DFT results

[rev-vdW-DF2] reaction Ru(acac)3(g) + 3 chd(g) → Ru(s) + 9/2 cyclo[CH2CH2CH2CH2CHCH](g) + 6 CO(g), acac: acetylacetonate, chd: 1,3-cyclohexadiene (remark: this method missed its lab check, putting depositions too far uphill): ΔE_elec of reaction = 3.32 eV, reaction Gibbs energy at 200 °C with all gaseous species at partial pressures of 1 bar = -1.59 eV, reaction Gibbs energy at 300 °C with all gaseous species at partial pressures of 1 bar = -2.53 eV, reaction Gibbs energy at 400 °C with all gaseous species at partial pressures of 1 bar = -3.46 eV
[optB88-vdW//rev-vdW-DF2] reaction Pt(CH3)3Cp(g) + SiH3N(CH3)2(g) → PtSi(s) + CpH(g) + CH3NCH2(g) + 3/2 C2H4(g) + 3 H2(g) (remark: this method missed its lab check, putting depositions too far uphill): ΔE_elec of reaction = 0.26 eV, reaction Gibbs energy at 200 °C with all gaseous species at partial pressures of 1 bar = -2.91 eV, reaction Gibbs energy at 300 °C with all gaseous species at partial pressures of 1 bar = -3.47 eV, reaction Gibbs energy at 400 °C with all gaseous species at partial pressures of 1 bar = -4.02 eV
[RPBE//rev-vdW-DF2] reaction Ni(CH2CHCH2)Cp(g) + SiH3N(CH3)2(g) → NiSi(s) + 8/5 CpH(g) + CH3NCH2(g) + 11/5 H2(g) (remark: this method missed its lab check, putting depositions too far uphill): ΔE_elec of reaction = 0.02 eV, reaction Gibbs energy at 200 °C with all gaseous species at partial pressures of 1 bar = -1.92 eV, reaction Gibbs energy at 300 °C with all gaseous species at partial pressures of 1 bar = -2.26 eV, reaction Gibbs energy at 400 °C with all gaseous species at partial pressures of 1 bar = -2.61 eV
[r2SCAN+rVV10//rev-vdW-DF2] the reaction 4 Al(CH3CH(CH2)CH3)3(g) + 1/2 [RhCl3]2(g) → RhAl(s) + 3 Al(CH3CH(CH2)CH3)2Cl(g) + 6 CH3C(CH2)CH3(g) + 3 H2(g) (remark: this method missed its lab check, putting depositions too far uphill): ΔE_elec of reaction = -2.95 eV, reaction Gibbs energy at 200 °C with all gaseous species at partial pressures of 1 bar = -9.13 eV, reaction Gibbs energy at 300 °C with all gaseous species at partial pressures of 1 bar = -10.23 eV, reaction Gibbs energy at 400 °C with all gaseous species at partial pressures of 1 bar = -11.34 eV